* GaN(10-10) with coadsorbed NH<sub>2</sub> and H, one on each first-layer Ga and N atom, respectively, surface N atom (bonded to 3 H and Ga; donating an H bond to F, donating an H bond to N; 0.1 Å above the adsorbate-free surface's top heavy atom) beside reacted HF (split into F (with no bond to the surface) and H (on N)), coverage 1.01 per nm²: HSE06 ΔSCF on r2SCAN+rVV10 geometries (remark: its lab check passed, but had no case like this; other products may be lower) core-level N 1s binding energy (from the vacuum level of the adsorbate-free surface, calibrated to one measured line) 403.96 eV, core-level N 1s binding-energy shift (relative to the substrate's own line) 2.77 eV
* non-crystalline Al<sub>2</sub>O<sub>3</sub> layer over a non-crystalline InGaZnO<sub>4</sub> underlayer, added N atom (bonded to 1 O at 1.48 Å, 1 Ga at 1.85 Å, 1 Al at 1.89 Å and 1 In at 2.24 Å; 0.4 Å into the amorphous InGaZnO4 from the interface) at an O vacancy with 2 N in place of 2 O beside it (charge +2; 0.8 Å into the amorphous InGaZnO4 from the interface) in a stack: HSE06 ΔSCF (remark: atoms' shifts narrowly missed their lab check; one small model of the interface; includes a wider rearrangement of the stack) core-level N 1s binding energy (from the valence band maximum of amorphous InGaZnO4, calibrated to one measured line) 396.11 eV
* Si0.5Ge0.5(100)-(2×1), with one Cl on each dimer atom, N atom (bonded to 2 H and C, and to Si of the surface; donating 2 H bonds to Cl) of intact adsorbed aniline, coverage 0.82 per nm²: PBEsol ΔSCF on r2SCAN+rVV10 geometries (remark: one random arrangement of the alloy) core-level N 1s binding energy (from the vacuum level of the adsorbate-free surface, calibrated to one measured line) 406.06 eV
* amorphous Al<sub>2</sub>O<sub>3</sub> film with TaN(001) top and bottom electrodes and 4.8 × 10¹⁴ cm⁻² of extra oxygen, N atom (bonded to 5 Ta at 2.10 to 2.20 Å; 3.0 Å from the defect's centre; in the electrode's outer plane) at C on O's site (2.1 Å into the amorphous Al2O3 from the electrode's outer plane) in a stack: PBEsol ΔSCF on r2SCAN geometries (remark: atoms' shifts narrowly missed their lab check; one small model of the interface; the stack has a lower, rebuilt form) core-level N 1s binding energy (from the Fermi level, calibrated to one measured line) 397.89 eV, core-level N 1s binding-energy shift (relative to the mean line inside the electrode without the defect) -0.53 eV, initial-state part of the N 1s shift (relative to the mean line inside the electrode without the defect) -0.53 eV, final-state (screening) part of the N 1s shift (relative to the mean line inside the electrode without the defect) 0.00 eV
* clean Rh(111), N atom (in NH2; bonded to 2 H, and to 2 Rh of the surface) of the adsorbed product of the step NH3 → NH2* + H* (NH3 dissociates at a bond to H), coverage 1.01 per nm²: r2SCAN ΔSCF on r2SCAN+rVV10 geometries (remark: the product may have lower forms) core-level N 1s binding energy (from the Fermi level, calibrated to one measured line) 398.05 eV
* bixbyite-phase In<sub>2</sub>O<sub>3</sub>(111) after hydroxylation, with 3.4 OH/nm² in bridging positions, N atom (in C4H13N2Si; bonded to 2 C and Si, and to In of the surface) of the adsorbed product of the step O-H* + SiH(NMe2)3 → O-SiH(NMe2)2* + HNMe2, coverage 0.56 per nm²: PBEsol ΔSCF on r2SCAN+rVV10 geometries (remark: its lab check passed, but had no case like this; the product may have lower forms) core-level N 1s binding energy (from the vacuum level of the adsorbate-free surface, calibrated to one measured line) 403.54 eV
* pristine TiN(100), surface N atom (bonded to 5 Ti, and to Mo of the adsorbate; level with the adsorbate-free surface's top heavy atom) beside intact adsorbed MoOCl4, coverage 0.86 per nm²: r2SCAN ΔSCF on r2SCAN+rVV10 geometries (remark: its lab check passed, but had no case like this; partly dissociated, with a bond stretched by over 18%; may be in another magnetic state; may include a change of magnetic state) core-level N 1s binding energy (from the Fermi level, calibrated to one measured line) 396.82 eV, core-level N 1s binding-energy shift (relative to the substrate's own line) -0.40 eV, final-state (screening) part of the N 1s shift (relative to the substrate's own line) -0.65 eV
* am-InGaZnO<sub>4</sub> with a surface OH concentration of 6.9 per nm², N atom (in C6H16HfN2; bonded to 2 C and Hf, and to Ga of the surface) of the adsorbed product of the step O-H* + O-Hf(NEtMe)3* → (O)2Hf(NEtMe)2* + HNEtMe (earlier: Hf(NEtMe)4 binds at O-H and loses NEtMe as HNEtMe), coverage 0.86 per nm²: HSE06 ΔSCF on r2SCAN+rVV10 geometries (remark: its lab check passed, but had no case like this; one small patch, and a learned potential made the glass; the surface is metastable, as it has a lower form; the product may have lower forms) core-level N 1s binding energy (from the vacuum level of the adsorbate-free surface, calibrated to one measured line) 403.98 eV